Calculated properties

formula  case  method  remark  log10(k_rev/s⁻¹) with zero-point energy correction at 125 °C  log10(k_rev/s⁻¹) with zero-point energy correction at 400 °C
Si dangling bond (two O neighbors and one Si neighbor) near the interface between SiO2 and Si0.75Ge0.25(110) pseudomorphically strained to Si  1.4 Å into the amorphous SiO2 from interface 1, total charge 0, reaction: Si-H + HCl → Si-Cl + H2  HSE06 + transition-state theory with a kT/h prefactor  one path at one site in one model; the products have a lower arrangement; not checked against measurements  -7.3  1.2
a regular Si-O bond near the interface of nitrided SiO2 on Si(001)  0.9 Å into the amorphous SiO2 from interface 1, total charge 0, reaction: among the atoms of Si-O + H2O, a step that breaks O-H and forms Si-O and O-H  r2SCAN + transition-state theory with a kT/h prefactor  one path at one site in one model; a more direct path may be much lower; a higher saddle may be missing; not checked against measurements  6.6  9.4
vacant oxygen site near the boundary between amorphous SiO2 and the (-201) face of β-phase Ga2O3  1.7 Å into the β-Ga2O3 from interface 1, total charge 0, reaction: the O vacancy + H2 → 2 H on its cations  RPBE + transition-state theory with a kT/h prefactor  one path at one site in one model; not checked against measurements  -7.6  1.0